At the DFT-r2SCAN level, Hf5BN4 [I4/m] shows a N NQCC (absolute value) of 0.303 MHz and a highest NQR transition frequency for N of 0.253 MHz.